CH3F adsorbed on Si-terminated NbSi2(10-12) | rev-vdW-DF2 (remark: this method missed its lab check) | adsorption energy (negative if bound): -0.22 eV | formation energy (against CH4(g), HF(g) and H2(g)): 0.89 eV
bare Mo(110) versus methylated amorphous SiO2 (a model of SiOCH), with 2.8 Si-CH3 and 1.4 OH per nm², initial uptake of MoCl5 after the inhibitor aniline (100 Pa; a full layer wherever it stays), precursor at 10 Pa | transition-state theory on rev-vdW-DF2//r2SCAN+rVV10 (no better than guessing on published processes) (remark: this method missed its lab check on sticking probabilities; first steps on ideal surfaces, not a film's selectivity; one patch of a glass that a learned potential made; the limits are for a further step that takes 1 s or no time; the slab may have a lower form; this approach missed its lab check on selectivity; uptake on SiOCH is rough) | lower limit of log10 of the uptake rate on Mo(110) over that on SiOCH (250 °C): 1.3 | upper limit of log10 of the uptake rate on Mo(110) over that on SiOCH (250 °C): 4.2
gas-phase dissociative ionization e⁻ + SiH3(iBu) → SiH2(iBu) + H⁺ + 2 e⁻ | ωB97M-V//ωB97X-D3(BJ) (remark: not checked against measurements) | thermochemical threshold energy at 0 K: 17.40 eV
wurtzite Al0.67Sc0.33N with Zn on 8.33% of the cation sites and Si on 8.33% of the cation sites, stress-free, one quasi-random Al24Sc16Si4Zn4N48 cell | DFT-LDA (remark: the same calculation in HSE06 missed its lab check) | theoretical band gap (counting any defect levels): 2.36 eV